| Crystal | Space group | Functional | Result | expt. |
|---|---|---|---|---|
| kasolite (PbUSiO6·H2O) | - | r²SCAN shifted to the HSE06 gap | b-axis refractive index at 589 nm 1.93; refractive index at 589 nm nearly normal to the ab plane 1.94; n (λ = 589 nm, E at 5° to a) 2.02 | refractive index 1.91 (kasolite, at 589 nm) |
| BaCu4SnP2 | P4/mmm | r2SCAN | Ba 5d projected DOS at the Fermi level (states/eV per Ba atom) 0.28; Cu 3d projected DOS at the Fermi level (states/eV per Cu atom) 0.15; Sn 5s projected DOS at the Fermi level (states/eV per Sn atom) 0.029; Sn 5p projected DOS at the Fermi level (states/eV per Sn atom) 0.82; P 3p projected DOS at the Fermi level (states/eV per P atom) 0.41 | - |